{"compound": "SrCa4O5", "space_group": "#12", "method": "r²SCAN", "r2SCAN electronic dielectric constant": 3.53}
{"compound": "Cs3TaO4", "space_group": "#62", "method": "r²SCAN", "r2SCAN electronic dielectric constant": 2.84}
{"compound": "chalcopyrite silver aluminum diselenide", "method": "r²SCAN", "r2SCAN electronic dielectric constant": 6.11}
{"compound": "Mg2Al2Se5", "space_group": "#164", "method": "r²SCAN", "r2SCAN electronic dielectric constant": 5.38}
{"compound": "SrZr2O5", "space_group": "#62", "method": "r²SCAN", "r2SCAN electronic dielectric constant": 3.84}
{"compound": "Li2ZnGeS4", "space_group": "#7", "method": "r²SCAN", "r2SCAN electronic dielectric constant": 4.58}
{"compound": "SrIn2S4", "space_group": "Imma", "method": "r²SCAN", "r2SCAN electronic dielectric constant": 6.51}
{"compound": "CdBeTe2", "space_group": "I-42d", "method": "r²SCAN", "r2SCAN electronic dielectric constant": 7.36}
{"compound": "cubic SrTiO3", "space_group": "Pm-3m", "method": "r²SCAN", "r2SCAN electronic dielectric constant": 5.62, "experimental value": "electronic permittivity 5.2 (perovskite)"}
{"compound": "Ca4Al2Si2O11", "space_group": "C2", "method": "r²SCAN", "r2SCAN electronic dielectric constant": 3.21}
{"compound": "monoclinic indium orthoniobate", "method": "r²SCAN", "r2SCAN electronic dielectric constant": 4.84}
{"compound": "MgSb2O4", "space_group": "P42/mbc", "method": "r²SCAN", "r2SCAN electronic dielectric constant": 4.20}
{"compound": "Bi2SeS2", "space_group": "R-3m", "method": "r²SCAN", "r2SCAN electronic dielectric constant": 12.95}
{"compound": "HgCd2S3", "space_group": "#9", "method": "r²SCAN", "r2SCAN electronic dielectric constant": 6.55}
{"compound": "Mg2HgCdS4", "space_group": "#82", "method": "r²SCAN", "r2SCAN electronic dielectric constant": 4.97}
{"compound": "Mg3Ta2O8", "space_group": "#15", "method": "r²SCAN", "r2SCAN electronic dielectric constant": 3.46}
{"compound": "silicon(IV) oxide", "space_group": "#122", "method": "r²SCAN", "r2SCAN electronic dielectric constant": 2.15, "experimental value": "SiO2 (α-quartz, P3121): electronic permittivity 2.4"}
{"compound": "Y2ZnS4", "space_group": "Pnma", "method": "r²SCAN", "r2SCAN electronic dielectric constant": 5.46}
{"compound": "AgHg2GaS4", "space_group": "I-4", "method": "r²SCAN", "r2SCAN electronic dielectric constant": 8.28}
{"compound": "melilite-type Ca2MgGe2O7", "method": "r²SCAN", "r2SCAN electronic dielectric constant": 2.97}
{"compound": "silver orthosilicate", "space_group": "#86", "method": "r²SCAN", "r2SCAN electronic dielectric constant": 5.32}
{"compound": "Cs2Li2ZrS4", "space_group": "#21", "method": "r²SCAN", "r2SCAN electronic dielectric constant": 3.62}
{"compound": "Ba2HfTiO6", "space_group": "#99", "method": "r²SCAN", "r2SCAN electronic dielectric constant": 4.77}
{"compound": "BaGa2O3S", "space_group": "#44", "method": "r²SCAN", "r2SCAN electronic dielectric constant": 3.76}
{"compound": "barium aluminum pentafluoride", "space_group": "#19", "method": "r²SCAN", "r2SCAN electronic dielectric constant": 2.21}
{"compound": "Tl3Cu3Ta2S8", "space_group": "#5", "method": "r²SCAN", "r2SCAN electronic dielectric constant": 5.97}
{"compound": "orthorhombic perovskite calcium hafnium oxide", "method": "r²SCAN", "r2SCAN electronic dielectric constant": 4.09}
{"compound": "GeSbTe3", "space_group": "#148", "method": "r²SCAN", "r2SCAN electronic dielectric constant": 18.31}
{"compound": "Cu2B2SeS3", "space_group": "#5", "method": "r²SCAN", "r2SCAN electronic dielectric constant": 8.08}
{"compound": "ScAl7N8", "space_group": "#8", "method": "r²SCAN", "r2SCAN electronic dielectric constant": 4.52}
{"compound": "ZrRuTe", "space_group": "F-43m", "method": "r²SCAN", "r2SCAN electronic dielectric constant": 15.70}
{"compound": "BaLaGaO4", "space_group": "#19", "method": "r²SCAN", "r2SCAN electronic dielectric constant": 4.04}